Computed values

| Formula | Space group | Case | Method | Remark | Result |
|---|---|---|---|---|---|
| orthorhombic (Pca2_1) ZrO₂(001) ferroelectric capacitor with Ti-terminated TiN(111) electrodes at zero bias | - | 8 cation planes thick, rock-salt TiN strained to fit the film, abrupt single-domain model, polarization counted from cubic fluorite, with 1/2 O removed and 1/2 F added for each outermost cation at its top interface, polarized away from the top interface | PBEsol with a finer k-mesh on r²SCAN+rVV10 geometries | the same calculation in HSE06 missed its lab check; a band edge is near the Fermi level in r2SCAN+rVV10, so carriers may spill into the film; electrons in the film probably pin an interface's barrier | conduction-band offset from the electrode Fermi level (P away from the interface) 0.63 eV; Schottky barrier for electrons ΦBn (P toward the contact) 0.25 eV; hole barrier height for polarization directed away from the interface 3.24 eV; hole Schottky barrier height with polarization pointing toward the interface 3.62 eV |
| hydroxylated anatase TiO2(001), with 4.7 terminal OH per nm² | - | C atom (in C10H31N5Ta; bonded to 3 H and N; one of 10 alike) of reacted Ta(NMe2)5 (turned into C10H31N5Ta (with H from the slab, on O)), coverage 0.78 per nm² | HSE06 ΔSCF on r²SCAN+rVV10 geometries | not checked against measurements; the real surface's full reconstruction is left out; other products may be lower | ΔEB(C 1s) relative to C bonded to 3 H and N in the free Ta(NMe2)5 molecule 0.01 eV |
| amorphous In-Ga-Zn-O (In:Ga:Zn = 1:1:4) | - | O atom (bonded to 1 Ga and 3 Zn; 2.86 Å from the defect) at interstitial H (charge -1; as a hydroxyl; nearest metals Zn at 2.3 Å, Zn at 2.5 Å, Zn at 2.5 Å, Zn at 2.6 Å and Zn at 2.9 Å) | LAK on r²SCAN geometries | such values missed their lab check; a learned potential made the glass; metals trap two of the electrons, and in HSE06 such forms are almost never as stable as charge +1; includes a lasting rearrangement of the glass | ¹⁷O quadrupolar coupling constant C_Q -2.70 MHz |
| Ge(100)-(2×1) surface made up of H–Ge–Ge–SH dimers with all SH groups on one side of the row | - | band of the Ge-S stretch of SH bonded to Ge (mixed with the Ge-S stretch of S bonded to Ge and Si; 2 modes per cell) at the reacting site after the step S-H* + SiMe3(NMe2) → S-SiMe3* + HNMe2, cell area 1.3 nm² | DFT (PBEsol) | the product may have lower forms | average length of the stretching bonds 2.243 angstrom |
| Ru(0001) slab with an ordered (2×2) overlayer of O adatoms in threefold hcp positions (¼ monolayer) | - | surface Ru atom (bonded to H and 9 Ru, and to Si of the adsorbate; 1.1 Å below the adsorbate-free surface's top heavy atom) beside reacted SiH3(NEt2) (split into C4H11NSi (on O and Ru) and 2 × H (on Ru)), areal coverage of 0.99 per square nanometer | r²SCAN on r²SCAN+rVV10 geometries | other products may be lower | ground-state Bader charge of Ru -0.28 e; q_Bader(Ru) with the core hole (hole charge included) -0.57 e |
| GaAs | - | B on the Ga site neighboring a vacancy on the Ga sublattice, charge -2, spin 1/2, about Cs symmetry, nucleus: As with 1 B at 2.13 Å and 2 Ga at 2.50 Å, with the most spin | DD-PBE0 on HSE06 geometries | the isotropic part lacks core polarization | A_iso(⁷⁵As) 215 MHz; ⁷⁵As anisotropic hyperfine constant b (A∥ = a + 2b) 158 MHz |
| GaN | - | Cd on the Ga site neighboring S on the N site, charge +1, spin 1/2, about C1 symmetry, nucleus: Ga with 4 N at 1.93 to 1.95 Å, 1.95 Å from the atom with the most spin, the higher in isotropic coupling's size of 2 such | HSE06 hybrid DFT | - | CQ(⁶⁹Ga) 12.2 MHz; ηQ 0.61; integrated spin magnetization in the atom's Voronoi volume -0.007 electrons; spin-up minus spin-down s occupation in the atom's PAW sphere -0.005 electrons; net p-electron spin within the atom's projector augmented-wave sphere -0.008 electrons; d-projected spin magnetization within the atom's PAW sphere 0.008 electrons |
| amorphous In-Ga-Zn-O (In:Ga:Zn = 3:2:1) | - | H atom (neighbours Ga at 1.51 Å (which has 3 O); nearest O at 2.65 and 2.67 Å; H at 2.10 Å) at an O vacancy holding two H (charge 0; as two H on metals; the missing O was bonded to 1 In and 2 Ga; nearest metals Ga at 2.1 Å, In at 2.1 Å, Ga at 2.4 Å, Ga at 3.2 Å and In at 3.7 Å) | r2SCAN meta-GGA | such values missed their lab check, which had only other elements; a learned potential made the glass | quadrupolar coupling C_Q(²H) 0.086 MHz; asymmetry parameter η of the electric field gradient tensor 0.04 |
| monoclinic ZrO2 | P21/c | Nb on Zr's site next to Si on Zr's site, charge -1, spin 1, about C1 symmetry, nucleus: O with 1 Si at 1.69 Å, 1 Zr at 2.16 Å and 1 Nb at 2.26 Å, 2.26 Å from the atom with the most spin | HSE06 hybrid DFT | - | smallest-magnitude principal value of the ¹⁷O hyperfine tensor -1.65 MHz; ¹⁷O principal hyperfine coupling constant (middle by magnitude) 3.31 MHz; oxygen-17 hyperfine interaction tensor eigenvalue farthest from zero 4.18 MHz; A_iso^core(¹⁷O) 0.52 MHz |
| baddeleyite-type HfO₂ | - | Sn on the Hf site neighboring interstitial Li, charge 0, spin 1/2, about C1 symmetry, nucleus: O with 3 Hf at 2.11 to 2.24 Å and 1 Sn at 2.20 Å, 2.2 Å from the atom with the most spin | DD-PBE0 on HSE06 geometries | this charge is never the stable one | isotropic ¹⁷O hyperfine constant A_iso -67.8 MHz; anisotropic part b of the ¹⁷O hyperfine interaction (A∥ = a_iso + 2b) -7.90 MHz; CQ(¹⁷O) -1.77 MHz; integrated spin magnetization in the atom's Voronoi volume 0.061 electrons |
| a-GaZnO (Ga:Zn = 5:1) | - | Ga atom (bonded to 4 O at 1.82 to 1.86 Å), quenched, defect-free, sample ID 4 | r²SCAN with semicore states | such values missed their lab check; a learned potential made the glass | ⁷¹Ga QCC (C_Q) -14.8 MHz |
| MoN | Pnma | single additional Au atom, in a N site, the original N pushed off it | r2SCAN meta-GGA | - | net Bader charge of gold -0.77 e; atomic magnetic moment of gold 0 μ_B; relaxation volume ΔV_rel 25.7 Å3; shortest Au-Mo interatomic distance 2.44 angstrom; shortest Au-N interatomic distance 2.71 angstrom |
| amorphous In-Ga-Zn oxide (In:Ga:Zn = 2:1:2) | - | O atom (bonded to 1 In and 2 Ga; 3.85 Å from the defect) at interstitial H (charge +1; as a hydroxyl; nearest metals Zn at 2.4 Å, In at 2.7 Å, In at 2.7 Å, In at 2.8 Å and Zn at 2.9 Å) | HSE06 on r²SCAN geometries | such values missed their lab check; a learned potential made the glass; the sign means little, as η is near 1 | ¹⁷O quadrupolar coupling constant C_Q 4.44 MHz |
| otherwise clean GaP(110) | - | reaction CH3* + H* → CH4(g) (recombinative desorption) at two bonded surface atoms (Ga-CH3 and P-H), 1.25 nm² supercell | rev-vdW-DF2//r²SCAN+rVV10 | not checked against measurements | reaction energy to the separated products 0.08 eV; ΔE_rxn to the adsorbed products, prior to product desorption -0.08 eV; desorption energy of the gaseous byproduct 0.16 eV |
| amorphous In-Ga-Zn-O (In:Ga:Zn = 3:1:2) | - | O atom (bonded to 1 In and 2 Ga; to 2 In and 2 Ga without the defect; 3.81 Å from the defect) at an O vacancy (charge 0; the missing O was bonded to 4 In; nearest metals In at 2.0 Å, In at 2.1 Å, In at 2.2 Å, In at 2.6 Å and Ga at 3.5 Å) | r2SCAN meta-GGA | such values missed their lab check; a learned potential made the glass; includes a lasting rearrangement of the glass | ¹⁷O quadrupolar coupling constant C_Q 3.94 MHz; asymmetry parameter η of the electric field gradient tensor 0.28 |
| adsorbed H₂O on Mo(321) with preadsorbed (CH₃)₃CN at 3.0 per nm² | - | surface cell area 1.67 nm² | RPBE//rev-vdW-DF2 | the same calculation in rev-vdW-DF2 missed its lab check on clean surfaces; the layer rearranges into a lower form than its reference; the search may have missed a lower arrangement of the layer | adsorption energy (negative values indicate binding) -0.19 eV |
| ZrN | Fm3̄m | Arᵢ migration, in its equilibrium configuration Ar kicks out a host N atom and occupies its site | r²SCAN + harmonic transition-state theory | not checked against measurements; the small cell strains the interstitial, raising its energy; the small cell strains the saddle, raising its energy; one saddle of the network is mostly a move of host atoms, with an assumed prefactor; most of the impurity would be trapped at vacancies, so a measured diffusivity would be lower | log₁₀[D(100 °C)/(m² s⁻¹)] -30.4; log₁₀[D(400 °C)/(m² s⁻¹)] -20.0; log₁₀[D(800 °C)/(m² s⁻¹)] -15.2; Arrhenius activation energy Ea of diffusion at 400 °C 1.72 eV; log₁₀ of the diffusivity prefactor in m²/s at 400 °C -7.1 |
| adsorbate-free Ni(111) surface | - | ordered monolayer of the carboxylic acid C5H10O2 (R-COOH → RCOO* + ½ H2, R = butyl), 3.85 molecules/nm², 1 per cell | rev-vdW-DF2 | this kind of calculation missed its lab check; such tilts were far too large | polar angle of the tail axis measured from the substrate normal 54 degrees |
| perovskite SrZrO₃ with 1 Bi and 1 Li both substituting for Sr per 8 formula units | - | unstressed, most stable arrangement identified, Pm space group | DFT (PBEsol) | not checked against measurements | lowest optical phonon frequency ω(Γ) for the 40-atom cell with no LO-TO correction 57 cm⁻¹; Gamma-point frequency of the top optical branch (40-atom cell, nonanalytic term omitted) 771 cm⁻¹ |
| 4H-SiC | P6₃mc | P on the C site neighboring interstitial H, hexagonal C site, spin moment 0 μB in charge state +2 and 1 μB in charge state +1, metastable in charge state +2 | DD-r²SCAN | one charge is never the lowest (negative U); the pair isn't bound at some charges; one vibration describes it poorly; such barriers missed their lab check, and real ones can be far lower | classical barrier for hole capture at charge state +1 (configuration-coordinate diagram) 0.00 eV |
| Ir | Fm3̄m | Sn impurity on the (111) surface, (332) vicinal, no reconstruction, step B (close-packed, triangular microfacet), 12.5 Å terraces, Sn_ad on the terrace (fcc hollow), 1 Sn/8.1 Å of step | DFT (PBEsol) | not checked against measurements; on a coarse k-mesh | energy above the most favorable adatom position on the terrace 0.01 eV |
| h-BN | - | Be on the B site neighboring Be on the B site, at the measured lattice, charge -1, spin 1/2, about C2 symmetry, nucleus: B with 3 N at 1.42 to 1.45 Å, 3.13 Å from the atom with the most spin | PBEsol on HSE06 geometries | - | isotropic component of the boron-11 hyperfine interaction -1.04 MHz; axial part b of the boron-11 hyperfine tensor (where A∥ = a + 2b) -0.56 MHz; ¹¹B nuclear quadrupole coupling eQV_zz/h 3.60 MHz; integrated spin magnetization in the atom's Voronoi volume 0.005 electrons |
| amorphous In-Ga oxide (In:Ga = 1:2) | - | Ga atom (bonded to 4 O; 3.04 Å from the defect) at interstitial H (charge -1; as H on metal; nearest metals Ga at 1.5 Å, Ga at 2.8 Å, Ga at 3.0 Å, Ga at 3.3 Å and In at 3.4 Å) | r2SCAN meta-GGA | such values missed their lab check; a learned potential made the glass; usually not the lowest form at this charge; the sign means little, as η is near 1 | ⁷¹Ga QCC (C_Q) 20.2 MHz; asymmetry parameter η of the electric field gradient tensor 0.95 |
| silicon and cerium co-doped ZrO₂, monoclinic P21/c polymorph, 6.25% and 6.25% of cation sites respectively | - | fully relaxed, single Zr₂₈Si₂Ce₂O₆₄ SQS | r²SCAN+rVV10 | not checked against measurements; the monoclinic phase is strongly distorted | energy relative to the polar orthorhombic Pca2_1 phase -46.4 meV per formula unit |
| one Ar atom on free-standing graphene with a trivacancy | - | - | rev-vdW-DF2 on r²SCAN+rVV10 geometries | r2SCAN+rVV10 missed its lab check on the few such cases measured; partly strain, at r2SCAN+rVV10's lattice constant | energy of the penetration transition state with respect to the free gas 4.62 eV |
| reaction CH₃OH* → CH₃O* + H* on Si-terminated ZrSi₂(021) (axes c < a < b) | - | - | rev-vdW-DF2 | not checked against measurements | reaction energy at infinite separation of the adsorbed species -1.49 eV |
| an O vacancy with added H near the interface of HfSiO4 on Si(001) | - | 0.4 Å into the amorphous HfSiO4 from interface 1, the upper (001) face of Si against HfSiO4 | HSE06 hybrid DFT | one site in one model; not checked against measurements | energy released on binding a free H atom, with the defect in charge state +1 both before and after 3.18 eV; binding energy Eb with respect to a free H atom (EF at the Si VBM, Eb > 0 if bound) 3.14 eV; hydrogen binding energy referenced to the free atom for a Fermi level in the middle of the silicon band gap (positive when bound) 2.58 eV; dissociation energy to release a free H atom with the Fermi level at the CBM of Si (positive if bound) 2.02 eV |
| InP | - | antisite In on the P sublattice, total magnetization (μB): 1 for q = -1, 0 for q = -2 | HISS | - | total mass-weighted distortion ΔQ (-1/-2) 2.89 amu^½ Å; largest shift in atomic position between the relaxed -1 and -2 charge states 0.11 angstrom |
| a-SiO₂ functionalized with OH at 4.1 groups/nm² | - | Cl atom (in ClOP; bonded to P) of the adsorbed product of the step O-H* + O-POCl2* → (O)2POCl* + HCl (earlier: POCl3 binds at O-H and loses Cl as HCl), areal coverage of 0.69 per square nanometer | PBEsol ΔSCF on r²SCAN+rVV10 geometries | its lab check passed, but had no case like this; one small patch, and a learned potential made the glass; the surface is metastable, as it has a lower form; the product may have lower forms | Cl 2p3/2 BE (vs. E_vac of the adsorbate-free surface, one-point calibration to experiment) 206.54 eV |
| amorphous In-Ga-Zn oxide (In:Ga:Zn = 1:2:1) | - | Ga atom (with a share of the trapped electrons; neighbours O at 1.93, 1.94, 1.97 and 2.06 Å; nearest metal In at 2.72 Å; 1.79 Å from the defect) at an O vacancy with one H 3.3 Å away (charge -1; as H on metal; the missing O was bonded to 2 Ga and 1 Zn; the metals nearest to the vacant site are In at 1.5 Å, Ga at 1.8 Å, Zn at 2.1 Å, In at 3.2 Å and Ga at 3.3 Å) | r2SCAN meta-GGA | not checked against measurements; a learned potential made the glass; metals trap two of the electrons, and in HSE06 such forms are almost never as stable as charge +1; without the cell's charged background, about 0.2 eV higher per unit of positive charge; with the core hole its sign may differ | Ga 1s binding energy shift in the initial-state approximation, relative to the Ga mean in the pristine film -0.04 eV; ΔEB(Ga 1s, initial state) with respect to the same site in the defect-free cell 0.11 eV |
| CuCl(110) facet | - | top Cu atom (originally bonded to 3 Cl) carrying 2 NMe3, 1.60 nm² surface cell | r²SCAN+rVV10 | the whole slab distorted, so it may not be the real surface | Bader partial charge on the copper atom 0.64 e; sum of the Bader charges of the ligands 0.21 e; Cu atom outward displacement 2.48 angstrom; shortest Cu–surface bond length 2.48 angstrom; number of surface atoms still bonded to the Cu atom 2 |
| bare Rh(111) | - | band of the rock of CH2 bonded to C and Rh (one mode per cell) at the reacting site after the step ZnEt2 → ZnEt* + Et*, 1.0 nm² cell | rev-vdW-DF2 | not checked against measurements; the product may have lower forms | IR band intensity per simulation cell (electric field along the surface normal) 0.0 km/mol |